With MACE-MPA-0+D3(BJ) (machine-learned potential), we obtain for the point defect Cd_Ga in ordered InGa0.5Al0.5O3 (P-6m2) (1-in-4 replacement) a substitution energy of 3.4 eV.
With r2SCAN, we obtain for Bi substituting for Se (site 1 of 3) in a sheet of PdTa2S3Se3 (1 in 9) a substitution energy of 1.5 eV.
Calculations on the point defect Li_Zn (next to 12 Zn) in MoZn7 (Fm-3m) (1-in-28 replacement) with PBE (remark: doubtful: it includes the strain energy of another functional's geometry) yield a substitution energy of -1.1 eV.
Calculations on the point defect P_S in ordered GaSe0.5S0.5 (P6_3mc) ((0001)-oriented, in-plane biaxial strain of -1.5%, 1 of 8 sites doped) with PBE+D3(BJ) yield a substitution energy of 1.8 eV.
Calculations on Be substituting for Cu in MgCuAs (P4/nmm) (1 in 8) with vdW-DF-cx (remark: doubtful: it includes the strain energy of another functional's geometry) yield a substitution energy of 0.8 eV.
Calculations on the point defect Ga_Si in stannite-type Cu2HgSiTe4 (1-in-4 replacement) with BLYP (remark: doubtful: it includes the strain energy of another functional's geometry) yield a substitution energy of -0.8 eV.
Calculations on the point defect Sb_S (site 2 of 3) in Cd5ZnS5Se (P2) (1-in-10 replacement) with SevenNet-l3i5 (machine-learned potential) yield a substitution energy of 2.0 eV.
With PBE, we obtain for the point defect B_Si (site 2 of 2) in ordered Ge0.25Si0.75O2 (Cmmm) (1-in-6 replacement) a substitution energy of 4.4 eV.
With PET-MAD-S 1.6 (machine-learned potential), we obtain for the point defect Hf_Zr in BaZrAg2Sb4 (P4mm) (1-in-4 replacement) a substitution energy of 0.6 eV.
Calculations on N substituting for O (site 1 of 4) in SrPbGeO4 (P212121) (1 in 16) with PBE yield a substitution energy of 4.7 eV.
Calculations on the point defect Br_S in a sheet of GaS (1-in-18 replacement) with MACE-MPA-0 (machine-learned potential) yield a substitution energy of 0.3 eV.
Calculations on the point defect In_Mo (site 3 of 4) in ordered MoS1.75Se0.25 (P3m1) (1-in-16 replacement) with optB88-vdW (remark: doubtful: it includes the strain energy of another functional's geometry) yield a substitution energy of 5.2 eV.
Calculations on the point defect As_Si (next to 1 Ge and 3 Si) in GeSi2 (P-3m1) (-1.2% (0001) biaxial strain ({111} of the parent cubic lattice), 1 out of 36 replaced) with SevenNet-0 (machine-learned potential) yield a substitution energy of -0.1 eV.
With PET-OMat-S (machine-learned potential), we obtain for the point defect As_Si in ordered TiSi0.5Ge0.5 (Pmmm) (1-in-8 replacement) a substitution energy of -0.3 eV.
Calculations on the point defect Zn_Ga (site 2 of 4) in ordered In0.2Ga0.8N (R3m) (1-in-12 replacement) with PBEsol (remark: doubtful: it includes the strain energy of another functional's geometry) yield a substitution energy of 2.1 eV.
With SevenNet-l3i5 (machine-learned potential), we obtain for the point defect Cl_O (site 1 of 2) in ordered Ga0.5Al1.5O3 (R3) (1-in-24 replacement) a substitution energy of 5.5 eV.
With PW91, we obtain for the point defect Sb_Si in Si (R-3m) ((111)-oriented, in-plane biaxial strain of -2.4%, 1 of 32 sites doped) (remark: doubtful: it includes the strain energy of another functional's geometry) a substitution energy of 1.2 eV.
With WC, we obtain for the point defect B_C (site 2 of 3) in 6H-SiC (1-in-24 replacement) (remark: doubtful: it includes the strain energy of another functional's geometry) a substitution energy of 2.1 eV.
With PBE+D3, we obtain for the point defect Ge_In in InBP2 (P-4m2) (1-in-8 replacement) a substitution energy of 0.5 eV.
With r2SCAN, we obtain for the point defect Bi_Se (site 1 of 5) in TeSe5 (P1) (1-in-25 replacement) a substitution energy of 0.2 eV.
Calculations on Ge substituting for Ga (site 1 of 2) in Ga2InBAs4 (Pm) (1 in 8) with PBEsol yield a substitution energy of 1.0 eV.
Calculations on the point defect Ti_Hf in HfPtSi (Pnma) (1-in-8 replacement) with LDA (remark: doubtful: it includes the strain energy of another functional's geometry) yield a substitution energy of 0.4 eV.
With PET-OMat-S (machine-learned potential), we obtain for Fe substituting for Co in CoPtSi2 (Pmc21) (1 in 8) a substitution energy of 0.3 eV.
Calculations on the point defect O_N (next to 1 Al, 4 Sc and 1 Y) in YSc2AlN4 (Cm) (1-in-16 replacement) with r2SCAN yield a substitution energy of -2.8 eV.
With MACE-MPA-0+D3(BJ) (machine-learned potential), we obtain for the point defect Bi_Ti in TiO2-II (1-in-8 replacement) a substitution energy of 6.3 eV.
With PBE, we obtain for the point defect Ni_Si in C11b WSi2 (1-in-18 replacement) a substitution energy of 1.2 eV.
Calculations on the point defect Mg_Ga (site 1 of 2) in ordered In0.2Ga0.4Al0.4As (Cm) (1-in-6 replacement) with PET-MAD-S 1.6 (machine-learned potential) yield a substitution energy of 0.1 eV.
With MACE-MPA-0 (machine-learned potential), we obtain for the point defect Nb_Ta in TaSi3C4 (P3m1) (1-in-4 replacement) a substitution energy of 0.0 eV.
Calculations on C substituting for N (next to 3 Al and 1 In) in In2GaAl3N6 (Cm) (1 in 18) with PBEsol yield a substitution energy of 4.4 eV.
Calculations on the point defect Mo_Sb in NaLiSbNbO6 (R3) (1-in-4 replacement) with PBE (remark: doubtful) yield a substitution energy of -1.8 eV.
Calculations on Ba substituting for Y in Y2NP (R-3m) (1 in 14) with PET-OMAD-S (machine-learned potential) yield a substitution energy of 3.3 eV.
With r2SCAN, we obtain for the point defect Te_Sb (site 5 of 5) in ordered Ga0.5Al0.5As0.375Sb0.625 (P1) (1-in-10 replacement) (remark: doubtful: it includes the strain energy of another functional's geometry) a substitution energy of 0.2 eV.